Formula & Space group & Case & Theory & Remark & ⁴⁷Ti anisotropic hyperfine coupling b (A∥ = a + 2b) [MHz] \\
\hline
rutile TiO$_2$ & - & Pt$_{\mathrm{Ti}}$ center, charge -1, spin 1/2, about D2h symmetry, nucleus: Ti with 6 O at 1.91 to 2.01 Å, 2.95 Å from the atom with the most spin, mean of 2 alike & HSE06 hybrid DFT & hardly checked against measurements for such a metal; the orbital term is left out, and may be large & -0.39 \\
monoclinic HfO$_2$ & - & nearest-neighbor Ba$_{\mathrm{Hf}}$–Ti$_{\mathrm{Hf}}$ pair, charge -3, spin 1/2, about C1 symmetry, nucleus: Ti with 6 O at 1.83 to 2.24 Å, part of the defect and with the most spin & DD-PBE0 on HSE06 geometries & transition-metal guests' couplings missed their lab check; the orbital term is left out, and may be large & 17.5 \\
HfZrO$_4$ & Pc, #7 & nearest-neighbor Ti$_{\mathrm{Hf}}$–H$_{\mathrm{i}}$ pair, polar orthorhombic phase, Hf and Zr in alternate (001) planes, charge -3, spin 1, about C1 symmetry, nucleus: Ti with 7 O at 2.18 to 2.42 Å, part of the defect and with the most spin & HSE06 hybrid DFT & transition-metal guests' couplings missed their lab check; the orbital term is left out, and may be large & -2.00 \\